Simulation summary

amorphous SiO2 surface bearing 4.1 OH per square nanometre, etch step (*O)2SiF2 + HF(g) + NH3(g) → (*O)SiF3 + *OH + NH3(g) (HF breaking the Si-O back bond, with NH3 as the proton's relay), 1.45 nm² cell, Si site starting with 1.58 and 1.58 Å bonds to F and 1.59 and 1.61 Å bonds to O by HSE06-D3(BJ)//r2SCAN+rVV10 (remark: not checked against measurements; one patch of a glass that a learned potential made; one site of one small amorphous model; the product is barely a minimum; the reference surface relaxed to a lower form; the surface is metastable, as it has a lower form) → reaction energy before product desorption, relative to the separated reactants -1.09 eV
InGaZnO4 (#10), complex formed by a vacancy on the Ga sublattice and Sn replacing Ga (VGa–SnGa), ordered cation arrangement, net magnetization 2 μB (q = 0), 1 μB (q = -1) by HISS (remark: one charge is never the lowest (negative U); the spin is unsure; this method missed its lab check) → E(0/−1) - E_VBM 1.63 eV, E_CBM - E(0/−1) 2.41 eV
the reaction MoO2Br2* → MoOBr2* + O* on Si-terminated Mo5Si3(110) by r2SCAN+rVV10//rev-vdW-DF2 (remark: the same calculation in rev-vdW-DF2 missed its lab check; it probably has a faster way to split) → barrier height from the adsorbed reactant to the transition state 0.45 eV, apparent activation energy relative to the gas-phase reactant -2.88 eV
AlI2 adsorbed on Al/Co-terminated CoAl(110) precovered with 6.6 Cl per nm², 0.91 nm² cell by rev-vdW-DF2 (remark: an adsorbed state may be short-lived) → Bader charge on the adsorbate (net) 0.84 e, ΔWF on adsorption 0.28 eV, highest-frequency harmonic mode of the adsorbate 372 1/cm
bcc Mo Σ5 (310)[001] symmetrical tilt grain boundary with Ga impurity, solute coverage of one atom per 0.78 nm² by r2SCAN (remark: not checked against measurements) → ΔE_seg,FS from substitutional bulk Mo, minimum-energy site on either fracture surface, negative if bound -1.81 eV
Ge(110) covered by 1 ML F (one per top Ge atom), etch step H(g) → H (on the site's own Ge), with the surface's Ge-Ge parted (the first reaction of H• near the Ge-Ge back bond of (*Ge)(*GeF)GeF2; once the site has reacted with 1 F2), lateral cell area of 1.36 nm² by r2SCAN+rVV10 (remark: this method missed its lab check on barriers; another bond may react more easily; no saddle was found; semilocal DFT tends to lower or remove radicals' barriers) → activation energy from the initial state 0.00 eV
SiH2(NEt2)2 adsorbed on bare TiN(111), ending in Ti, coverage 0.68 per nm², intact by rev-vdW-DF2 (remark: at best metastable, as a reacted form is lower in r2SCAN+rVV10) → shortest Si-Ti bond length between adsorbate and surface 2.53 angstrom
Al vacancy near the pseudomorphic Al0.5Ga0.5N/GaN(0001) interface, distance 4.1 Å into the Al0.5Ga0.5N from interface 1, Ga-face GaN(0001) against Al0.5Ga0.5N, site coordinated by 4 N by TASK (remark: one site in one model; the defect moves or rebonds away from this site; not converged with the cell's size; the same calculation in HSE06 missed its lab check) → effective correlation energy U_eff at charge state +3 1.05 eV
AlH(CH3)2(ads) → Al(CH3)2(ads) + H(ads) on Al-terminated Al3Ta(110), N(CH3)2-precovered at 3.6 nm⁻², simulation cell of 1.4 nm² in the surface plane by RPBE//rev-vdW-DF2 (remark: the layer rearranges into a higher form than its reference, and a lower one may exist) → reverse activation barrier from the separately adsorbed products 0.82 eV
a 4-atom Bi cluster on Al(111), lowest heaped or upright form by r2SCAN+rVV10 → smallest Bi-Bi separation within the cluster 3.00 angstrom, distance to the nearest surface Al atom 2.81 angstrom, m_s of the cluster (Hirshfeld, net) 0.0 μB, cluster/support interaction energy with the isolated cluster kept at its adsorbed geometry (positive for attraction) 4.97 eV
wurtzite GaN, Ag replacing Ga (AgGa), charge -1, spin 1/2, about C3v symmetry, nucleus: N with 3 Ga at 1.92 to 1.93 Å and 1 Ag at 2.14 Å, with the most spin by HSE06 → p-projected spin magnetization within the atom's PAW sphere 0.275 electrons
In-Ga-Zn oxide (amorphous, 1:2:1 metal atomic ratio), In atom (bonded to 5 O; 3.93 Å from the defect) at interstitial H (charge +1; as a hydroxyl; nearest metals Ga at 2.5 Å, Ga at 2.5 Å, Zn at 2.9 Å, In at 3.0 Å and In at 3.9 Å) by r2SCAN (remark: not checked against measurements; a learned potential made the glass; without the cell's charged background, about 0.2 eV higher per unit of positive charge; with the core hole its sign may differ) → ΔE_B(In 1s, initial state) with respect to the pristine-film In average 0.23 eV, change in the atom's initial-state In 1s binding energy on introducing the defect -0.02 eV
AlN:Li,P (8.33 and 8.33 cat%, respectively), layered hexagonal structure with the layers fixed flat, cell and ions relaxed to zero stress, single Al40Li4P4N48 SQS cell by LDA (remark: not checked against measurements) → ΔE relative to wurtzite 112.9 meV per formula unit
amorphous Ga-Zn-O with Ga:Zn = 1:1, Ga atom (neighbours O at 1.82, 1.83 and 1.93 Å; H at 1.63 Å; nearest metal Ga at 3.05 Å; 1.63 Å from the defect) at an O vacancy holding one H (charge +1; as H on metal; the missing O was bonded to 1 Ga and 2 Zn; nearest metals Ga at 1.7 Å, Zn at 2.0 Å, Zn at 2.2 Å, Zn at 2.9 Å and Zn at 3.8 Å) by HSE06 on r2SCAN geometries (remark: such values missed their lab check; a learned potential made the glass) → ⁷¹Ga C_Q 15.9 MHz, quadrupole asymmetry parameter η 0.57
aqueous conversion of [Zn(NO3)3(H2O)3]⁻ (octahedral, singlet, ligand bound by 3 O) to [Zn(NO3)3(H2O)2]⁻ (octahedral, singlet, ligand bound by 4 O), balanced by liquid water; ligand, in any protonation state: nitrate by r2SCAN-D4/SMD//B3LYP-D4 with no outer waters (remark: not checked against measurements) → Gibbs energy change under standard-state conditions at 25 °C 0.0 kJ mol⁻¹
elementary step Al(CH3)2Br* → Al(CH3)2* + Br* on D0₂₃-type ZrAl3(110) with Al termination by optB88-vdW//rev-vdW-DF2 (remark: the same calculation in rev-vdW-DF2 missed its lab check) → barrier height from the adsorbed reactant to the transition state 0.04 eV, apparent activation energy relative to the gas-phase reactant -1.44 eV